First-principles data

zinc-blende GaP (space group F-43m), Hf migration by the interstitial mechanism, path: the lowest for long-range travel, charge +4 by r2SCAN meta-GGA (remark: not checked against measurements) -> lowest principal value of the saddle's elastic dipole less the ground state's orientation average (positive if it expands the crystal) -7.7 eV, middle principal value of the saddle's elastic dipole less the ground state's orientation average (positive if it expands the crystal) 5.2 eV, highest principal value of the saddle's elastic dipole less the ground state's orientation average (positive if it expands the crystal) 5.2 eV
niobium trialuminide (NbAl3) (space group No. 139), V_Al migration, self-diffusion by r2SCAN meta-GGA -> relaxation volume (in the lowest state) -2.3 Å³, relaxation volume (at the transition state) -0.8 Å³